Relaxed structures from a DFT study of interstitial Ag at the 90° Shockley partial in Si (Fd-3m)

They can include metastable forms and reference structures, such as a clean host or a free molecule. Learned potentials proposed many of the starting structures, and made any amorphous part.

The defect in the dipole's cell (AgSi576, net moment 1 μB), relaxed in r2SCAN:
577
Lattice="18.8433 -18.9121 -0.0004 21.0148 18.9121 -0.0003 0 0 15.3992" pbc="T T T"
Si 16.477 -12.982 0.028
Si 23.09 -12.997 0.039
Si 18.688 -12.2 0.027
Si 25.262 -12.162 0.036
Si 11.938 -9.838 0.018
Si 7.476 -6.654 0.039
Si 9.704 -5.785 0.037
Si 30.769 3.404 0.023
Si 30.741 5.815 0.021
Si 32.97 6.678 0.029
Si 26.267 9.043 -0.001
Si 28.5 9.861 0.019
Si 15.166 12.174 0.014
Si 21.755 12.205 0.026
Si 17.346 12.994 0.019
Si 23.97 12.992 0.036
Si 21.016 -16.157 0.085
Si 16.589 -15.34 0.06
Si 9.692 -3.371 0.061
Si 31.806 -2.913 0.064
Si 5.067 -2.753 0.095
Si 38.011 -0.393 0.121
Si 35.788 0.421 0.136
Si 35.401 2.771 0.057
Si 8.655 2.896 0.124
Si 4.349 3.563 0.092
Si 17.25 15.344 0.059
Si 23.871 15.353 0.074
Si 19.428 16.154 0.068
Si 4.741 -0.397 0.246
Si 2.485 0.397 0.169
Si 31.466 -0.619 0.398
Si 9.092 0.617 0.527
Si 29.265 -0.622 1.386
Si 11.358 0.629 1.427
Si 15.738 -0.395 1.695
Si 19.868 -3.566 1.841
Si 26.422 -3.563 1.833
Si 13.144 -3.47 1.821
Si 28.647 -2.862 1.78
Si 22.098 -2.785 1.842
Si 15.441 -2.74 1.823
Si 22.412 -0.454 1.849
Si 17.997 0.394 1.767
Si 18.293 2.742 1.823
Si 11.781 2.91 1.784
Si 20.534 3.542 1.842
Si 27.362 3.479 1.849
Si 13.995 3.6 1.805
Si 14.057 5.94 1.842
Si 15.347 -12.195 1.948
Si 15.303 -9.829 1.918
Si 21.949 -9.849 1.918
Si 28.522 -9.798 1.867
Si 17.529 -9.058 1.912
Si 10.828 -9.009 1.945
Si 24.146 -9.04 1.911
Si 30.724 -6.759 1.861
Si 17.548 -6.699 1.875
Si 24.16 -6.694 1.878
Si 10.83 -6.61 1.95
Si 32.914 -5.973 1.947
Si 19.775 -5.92 1.873
Si 26.368 -5.91 1.857
Si 13.086 -5.848 1.873
Si 24.727 0.342 1.854
Si 25.017 2.729 1.869
Si 20.642 5.902 1.871
Si 27.385 5.879 1.9
Si 16.263 6.707 1.866
Si 22.877 6.689 1.885
Si 29.637 6.659 1.941
Si 9.692 6.798 1.86
Si 16.281 9.052 1.899
Si 22.906 9.054 1.914
Si 29.625 9.053 1.942
Si 11.899 9.83 1.865
Si 25.137 9.839 1.923
Si 18.48 9.852 1.91
Si 18.441 12.206 1.945
Si 17.708 -16.144 2
Si 19.905 -15.353 2.003
Si 13.127 -12.987 1.955
Si 19.795 -12.997 1.961
Si 21.993 -12.203 1.958
Si 6.319 -5.889 1.97
Si 32.854 -3.641 2.003
Si 6.245 -3.517 2.008
Si 34.998 -2.767 1.988
Si 8.465 -2.65 2.021
Si 32.04 2.709 1.956
Si 5.446 2.764 2.027
Si 34.244 3.56 1.972
Si 7.574 3.657 2.036
Si 7.514 5.989 1.966
Si 25.11 12.211 1.955
Si 20.64 12.999 1.955
Si 20.536 15.355 1.994
Si 22.734 16.147 2.007
Si 1.418 -0.404 2.091
Si 34.789 -0.402 2.074
Si 39.026 0.407 2.075
Si 5.809 0.417 2.196
Si 32.593 0.388 2.155
Si 8.088 -0.313 2.385
Ag 27.16 0.819 2.354
Si 12.374 -0.304 3.42
Si 14.666 0.407 3.596
Si 29.374 0.369 3.618
Si 29.607 -3.682 3.746
Si 12.022 -2.646 3.739
Si 19.057 -0.406 3.699
Si 21.3 0.4 3.728
Si 15.003 2.75 3.721
Si 17.227 3.538 3.749
Si 10.78 3.758 3.734
Si 18.629 -9.858 3.843
Si 25.227 -9.828 3.84
Si 20.84 -9.077 3.84
Si 14.19 -9.026 3.841
Si 27.425 -9.047 3.792
Si 14.202 -6.653 3.804
Si 20.849 -6.727 3.805
Si 27.418 -6.725 3.784
Si 29.629 -6.003 3.777
Si 16.451 -5.898 3.796
Si 23.057 -5.947 3.804
Si 23.112 -3.607 3.777
Si 16.54 -3.538 3.756
Si 25.324 -2.89 3.784
Si 18.795 -2.758 3.761
Si 21.619 2.746 3.763
Si 28.667 2.713 3.773
Si 23.885 3.535 3.774
Si 17.33 5.896 3.785
Si 23.988 5.899 3.803
Si 10.785 6.063 3.773
Si 13.002 6.747 3.771
Si 19.547 6.694 3.798
Si 26.24 6.673 3.813
Si 13 9.069 3.787
Si 19.575 9.053 3.83
Si 26.265 9.054 3.843
Si 15.197 9.842 3.828
Si 21.791 9.844 3.841
Si 21.017 -16.157 3.937
Si 16.571 -15.351 3.92
Si 16.463 -12.992 3.883
Si 23.09 -12.998 3.89
Si 18.676 -12.214 3.881
Si 25.262 -12.162 3.885
Si 11.958 -9.808 3.87
Si 7.478 -6.655 3.89
Si 9.707 -5.786 3.888
Si 9.695 -3.371 3.91
Si 5.068 -2.753 3.945
Si 31.736 -2.809 3.897
Si 35.375 2.764 3.925
Si 30.896 3.521 3.878
Si 4.349 3.562 3.942
Si 30.799 5.893 3.872
Si 33.012 6.724 3.881
Si 28.502 9.859 3.87
Si 15.162 12.178 3.867
Si 21.756 12.205 3.875
Si 17.339 13.003 3.873
Si 23.972 12.992 3.885
Si 17.241 15.357 3.916
Si 23.872 15.352 3.925
Si 19.42 16.159 3.926
Si 25.716 -0.606 4.007
Si 31.535 -0.448 4.049
Si 37.959 -0.394 4.014
Si 2.489 0.398 4.023
Si 8.655 2.895 3.973
Si 4.744 -0.397 4.097
Si 35.705 0.407 4.055
Si 9.095 0.617 4.377
Si 27.933 -0.645 5.137
Si 11.363 0.628 5.275
Si 15.733 -0.398 5.549
Si 28.484 -2.891 5.616
Si 17.992 0.391 5.622
Si 11.783 2.91 5.633
Si 27.326 3.439 5.647
Si 28.52 -9.798 5.716
Si 30.723 -6.772 5.697
Si 17.543 -6.701 5.729
Si 24.113 -6.75 5.736
Si 26.32 -6.026 5.726
Si 13.082 -5.853 5.725
Si 19.771 -5.919 5.728
Si 26.335 -3.721 5.709
Si 19.86 -3.561 5.698
Si 13.141 -3.474 5.673
Si 22.085 -2.765 5.701
Si 15.438 -2.743 5.675
Si 22.29 -0.411 5.674
Si 24.496 0.394 5.707
Si 18.291 2.74 5.672
Si 24.991 2.716 5.677
Si 20.529 3.542 5.688
Si 13.997 3.599 5.654
Si 27.367 5.835 5.709
Si 14.058 5.939 5.691
Si 20.641 5.901 5.719
Si 16.265 6.705 5.714
Si 22.876 6.691 5.73
Si 9.691 6.798 5.71
Si 16.282 9.05 5.746
Si 11.9 9.821 5.708
Si 13.11 -13.001 5.816
Si 19.787 -13.009 5.813
Si 15.334 -12.206 5.806
Si 21.982 -12.221 5.81
Si 21.929 -9.874 5.771
Si 15.297 -9.837 5.772
Si 17.525 -9.062 5.766
Si 24.122 -9.08 5.765
Si 10.821 -9.019 5.798
Si 10.826 -6.618 5.802
Si 6.321 -5.889 5.82
Si 32.893 -5.943 5.778
Si 32.821 -3.598 5.819
Si 34.971 -2.753 5.842
Si 34.215 3.541 5.848
Si 7.514 5.989 5.816
Si 29.617 6.635 5.79
Si 29.617 9.038 5.796
Si 22.905 9.055 5.761
Si 25.136 9.842 5.771
Si 18.48 9.852 5.757
Si 18.44 12.207 5.792
Si 25.11 12.213 5.805
Si 20.64 12.997 5.804
Si 20.535 15.353 5.844
Si 17.704 -16.149 5.853
Si 19.899 -15.361 5.855
Si 6.247 -3.517 5.857
Si 8.466 -2.65 5.871
Si 1.42 -0.406 5.941
Si 39.029 0.405 5.931
Si 31.994 2.703 5.855
Si 5.447 2.763 5.878
Si 7.575 3.657 5.886
Si 22.733 16.145 5.856
Si 34.571 -0.41 5.975
Si 5.812 0.417 6.046
Si 32.262 0.345 6.111
Si 8.091 -0.313 6.235
Si 12.374 -0.304 7.272
Si 27.753 0.332 7.305
Si 14.664 0.407 7.45
Si 29.589 -3.704 7.549
Si 27.414 -6.76 7.647
Si 29.614 -6.021 7.596
Si 16.439 -5.91 7.649
Si 23.146 -3.563 7.631
Si 16.53 -3.547 7.61
Si 18.784 -2.762 7.62
Si 25.355 -2.777 7.609
Si 12.021 -2.646 7.59
Si 19.032 -0.408 7.572
Si 25.537 -0.413 7.612
Si 21.267 0.404 7.603
Si 28.363 2.639 7.599
Si 21.614 2.749 7.611
Si 15.003 2.75 7.572
Si 17.227 3.537 7.6
Si 23.886 3.534 7.609
Si 10.783 3.758 7.584
Si 17.331 5.894 7.634
Si 23.985 5.898 7.649
Si 10.787 6.063 7.623
Si 13.004 6.746 7.62
Si 19.547 6.693 7.647
Si 26.242 6.657 7.643
Si 13 9.069 7.633
Si 16.464 -12.994 7.736
Si 23.088 -13.004 7.741
Si 18.677 -12.212 7.732
Si 25.26 -12.171 7.738
Si 11.928 -9.852 7.721
Si 18.632 -9.853 7.696
Si 25.223 -9.84 7.694
Si 14.166 -9.053 7.692
Si 20.844 -9.067 7.691
Si 27.424 -9.073 7.654
Si 7.476 -6.657 7.74
Si 14.188 -6.672 7.656
Si 20.858 -6.711 7.659
Si 23.067 -5.916 7.656
Si 9.705 -5.787 7.739
Si 30.716 3.369 7.739
Si 30.716 5.79 7.729
Si 32.95 6.66 7.734
Si 26.265 9.042 7.685
Si 19.575 9.053 7.678
Si 21.791 9.843 7.69
Si 15.194 9.851 7.667
Si 28.499 9.856 7.72
Si 15.154 12.191 7.698
Si 21.756 12.204 7.723
Si 17.335 13.003 7.718
Si 23.971 12.991 7.734
Si 21.016 -16.161 7.787
Si 16.57 -15.353 7.772
Si 9.694 -3.372 7.761
Si 31.733 -2.865 7.765
Si 5.069 -2.754 7.794
Si 37.931 -0.4 7.842
Si 35.375 2.76 7.78
Si 8.657 2.895 7.823
Si 4.348 3.558 7.793
Si 17.232 15.356 7.759
Si 23.873 15.351 7.774
Si 19.413 16.156 7.77
Si 4.747 -0.398 7.946
Si 2.491 0.395 7.872
Si 35.663 0.397 7.879
Si 31.251 -0.588 8.112
Si 9.099 0.618 8.226
Si 28.982 -0.621 9.034
Si 11.364 0.629 9.128
Si 15.726 -0.397 9.409
Si 30.719 -6.766 9.533
Si 26.4 -3.601 9.527
Si 13.139 -3.476 9.525
Si 28.609 -2.896 9.475
Si 15.435 -2.743 9.529
Si 22.328 -0.4 9.529
Si 17.98 0.394 9.49
Si 24.557 0.407 9.542
Si 18.29 2.741 9.525
Si 24.959 2.744 9.549
Si 11.784 2.911 9.484
Si 20.53 3.544 9.541
Si 27.26 3.484 9.532
Si 13.999 3.599 9.505
Si 14.059 5.939 9.541
Si 21.944 -9.856 9.62
Si 15.291 -9.844 9.621
Si 28.524 -9.81 9.573
Si 17.521 -9.063 9.615
Si 24.139 -9.051 9.613
Si 10.814 -9.027 9.647
Si 17.543 -6.702 9.58
Si 24.149 -6.709 9.58
Si 32.902 -5.971 9.632
Si 13.079 -5.856 9.576
Si 19.772 -5.914 9.58
Si 26.353 -5.938 9.558
Si 19.868 -3.556 9.55
Si 22.095 -2.752 9.553
Si 20.639 5.903 9.57
Si 27.339 5.861 9.578
Si 29.598 6.627 9.644
Si 16.266 6.706 9.561
Si 22.875 6.69 9.579
Si 9.694 6.789 9.564
Si 29.612 9.031 9.646
Si 16.281 9.053 9.588
Si 22.905 9.054 9.61
Si 11.898 9.825 9.552
Si 18.481 9.849 9.606
Si 25.137 9.835 9.617
Si 18.439 12.205 9.638
Si 17.707 -16.148 9.7
Si 19.903 -15.357 9.703
Si 13.096 -13.018 9.661
Si 19.793 -13.002 9.662
Si 15.322 -12.214 9.652
Si 21.989 -12.208 9.659
Si 10.824 -6.622 9.652
Si 6.319 -5.891 9.669
Si 32.833 -3.64 9.676
Si 6.247 -3.519 9.707
Si 34.971 -2.761 9.689
Si 8.466 -2.651 9.72
Si 31.961 2.66 9.687
Si 5.449 2.761 9.727
Si 34.185 3.523 9.686
Si 7.576 3.655 9.736
Si 7.515 5.985 9.668
Si 25.11 12.207 9.652
Si 20.639 12.995 9.652
Si 20.534 15.352 9.688
Si 22.732 16.143 9.703
Si 1.411 -0.409 9.781
Si 34.601 -0.414 9.828
Si 39.014 0.402 9.761
Si 5.818 0.416 9.893
Si 32.311 0.314 9.973
Si 8.094 -0.314 10.083
Si 12.372 -0.304 11.127
Si 28.028 0.315 11.086
Si 14.664 0.408 11.31
Si 29.637 -3.739 11.418
Si 25.404 -2.75 11.449
Si 12.019 -2.646 11.441
Si 19.052 -0.406 11.425
Si 25.739 -0.408 11.364
Si 28.405 2.651 11.429
Si 15.005 2.752 11.425
Si 10.782 3.756 11.436
Si 18.638 -9.848 11.543
Si 25.227 -9.831 11.541
Si 14.168 -9.05 11.541
Si 20.851 -9.057 11.539
Si 27.422 -9.053 11.496
Si 14.19 -6.67 11.505
Si 20.874 -6.699 11.506
Si 27.417 -6.733 11.483
Si 29.633 -6.045 11.459
Si 16.442 -5.907 11.5
Si 23.087 -5.897 11.5
Si 16.535 -3.544 11.461
Si 23.183 -3.542 11.47
Si 18.791 -2.758 11.471
Si 21.296 0.406 11.457
Si 21.608 2.754 11.471
Si 17.23 3.539 11.455
Si 23.868 3.549 11.477
Si 17.331 5.898 11.486
Si 23.976 5.909 11.508
Si 10.787 6.06 11.477
Si 13.002 6.75 11.468
Si 19.55 6.691 11.502
Si 26.229 6.676 11.509
Si 12.999 9.073 11.481
Si 19.576 9.05 11.529
Si 26.259 9.055 11.544
Si 15.2 9.836 11.518
Si 21.793 9.838 11.542
Si 15.164 12.169 11.549
Si 21.022 -16.158 11.633
Si 16.567 -15.351 11.614
Si 16.464 -12.992 11.581
Si 23.092 -12.998 11.589
Si 18.678 -12.207 11.579
Si 25.263 -12.164 11.585
Si 11.931 -9.849 11.57
Si 7.475 -6.657 11.59
Si 9.703 -5.788 11.588
Si 9.693 -3.373 11.611
Si 31.772 -2.89 11.625
Si 5.068 -2.755 11.642
Si 35.37 2.757 11.617
Si 30.736 3.381 11.583
Si 4.352 3.562 11.64
Si 30.725 5.796 11.576
Si 32.955 6.665 11.581
Si 28.497 9.857 11.57
Si 21.756 12.199 11.573
Si 17.339 12.998 11.567
Si 23.972 12.986 11.583
Si 23.873 15.347 11.621
Si 17.239 15.351 11.605
Si 19.418 16.155 11.617
Si 37.951 -0.398 11.691
Si 2.497 0.397 11.707
Si 35.692 0.399 11.725
Si 8.655 2.895 11.674
Si 4.749 -0.398 11.788
Si 31.332 -0.608 11.979
Si 9.093 0.616 12.078
Si 29.08 -0.612 12.933
Si 11.357 0.629 12.978
Si 28.642 -2.886 13.323
Si 15.741 -0.397 13.261
Si 18.004 0.392 13.346
Si 24.687 0.4 13.32
Si 11.783 2.909 13.335
Si 28.521 -9.797 13.418
Si 30.731 -6.777 13.397
Si 17.554 -6.695 13.427
Si 24.16 -6.699 13.427
Si 13.08 -5.854 13.424
Si 19.785 -5.906 13.426
Si 26.365 -5.925 13.406
Si 26.428 -3.586 13.375
Si 13.14 -3.474 13.374
Si 19.888 -3.547 13.394
Si 15.436 -2.742 13.377
Si 22.124 -2.743 13.392
Si 22.423 -0.396 13.351
Si 18.295 2.742 13.382
Si 24.989 2.743 13.387
Si 20.535 3.539 13.406
Si 27.288 3.484 13.364
Si 13.996 3.604 13.355
Si 14.056 5.945 13.391
Si 20.642 5.9 13.429
Si 27.353 5.861 13.423
Si 16.264 6.708 13.414
Si 22.878 6.686 13.445
Si 9.691 6.799 13.411
Si 16.281 9.052 13.445
Si 11.902 9.817 13.409
Si 17.716 -16.143 13.541
Si 19.91 -15.351 13.548
Si 13.106 -13.01 13.508
Si 19.798 -12.996 13.508
Si 15.331 -12.207 13.5
Si 21.994 -12.203 13.506
Si 15.298 -9.837 13.469
Si 21.95 -9.849 13.467
Si 17.528 -9.057 13.463
Si 10.817 -9.022 13.495
Si 24.145 -9.042 13.461
Si 10.825 -6.619 13.5
Si 32.919 -5.991 13.483
Si 6.318 -5.888 13.519
Si 32.87 -3.666 13.525
Si 34.996 -2.765 13.542
Si 31.984 2.668 13.529
Si 34.203 3.531 13.531
Si 7.514 5.988 13.517
Si 29.607 6.634 13.49
Si 29.615 9.037 13.494
Si 22.905 9.052 13.469
Si 18.481 9.849 13.456
Si 25.137 9.836 13.477
Si 18.442 12.202 13.487
Si 25.109 12.209 13.507
Si 20.642 12.994 13.501
Si 20.537 15.349 13.536
Si 6.244 -3.517 13.557
Si 8.463 -2.65 13.57
Si 1.436 -0.406 13.622
Si 39.056 0.41 13.594
Si 5.447 2.763 13.577
Si 7.574 3.657 13.586
Si 22.735 16.143 13.55
Si 34.655 -0.412 13.678
Si 5.807 0.416 13.744
Si 32.381 0.326 13.812
Si 8.086 -0.313 13.934
Si 12.369 -0.304 14.972
Si 28.1 0.32 14.982
Si 14.659 0.41 15.15
Si 25.781 -0.403 15.225
Si 27.423 -9.046 15.347
Si 27.421 -6.724 15.334
Si 29.638 -6.036 15.314
Si 16.447 -5.903 15.345
Si 23.093 -5.893 15.347
Si 29.65 -3.727 15.275
Si 16.541 -3.541 15.305
Si 23.19 -3.538 15.316
Si 18.8 -2.757 15.313
Si 25.414 -2.744 15.296
Si 12.019 -2.645 15.289
Si 19.105 -0.408 15.273
Si 21.378 0.388 15.299
Si 21.636 2.74 15.327
Si 28.441 2.673 15.27
Si 15.001 2.753 15.272
Si 17.225 3.542 15.303
Si 23.904 3.52 15.332
Si 10.78 3.758 15.284
Si 17.329 5.899 15.336
Si 10.786 6.064 15.323
Si 13.001 6.751 15.323
Si 12.999 9.075 15.34
Si 18.644 -9.842 15.391
Si 25.228 -9.828 15.39
Si 20.857 -9.053 15.387
Si 14.175 -9.043 15.388
Si 14.195 -6.664 15.352
Si 20.879 -6.696 15.353
Si 23.995 5.889 15.366
Si 19.546 6.696 15.351
Si 26.249 6.657 15.365
Si 19.574 9.055 15.381
Si 15.199 9.84 15.376
Si 21.791 9.845 15.394
